DFT results

Calculations on an O atom (bonded to 4 Ga at 1.89 to 2.07 Å) in a-InGaZnO4 (low density, 5.53 g/cc) (pristine structure from quench run 7) with HSE06 on r2SCAN geometries (remark: such values missed their lab check; a learned potential made the glass) yield a ¹⁷O quadrupole coupling constant (C_Q) of -2.32 MHz.
With DFT-r2SCAN, we obtain for an O atom (bonded to 3 Ga; 2.30 Å from the defect) at an O vacancy holding one H (charge -1; as H on metal; the missing O was bonded to 1 In and 2 Ga; nearest metals Ga at 1.5 Å, In at 1.6 Å, Ga at 2.3 Å, Ga at 3.3 Å and Zn at 3.6 Å) in amorphous 1:4:1 indium-gallium-zinc oxide (remark: such values missed their lab check; a learned potential made the glass; metals trap two of the electrons, and in HSE06 such forms are almost never as stable as charge +1) a ¹⁷O quadrupole coupling constant (C_Q) of 7.17 MHz and an asymmetry parameter η of the electric field gradient tensor of 0.15.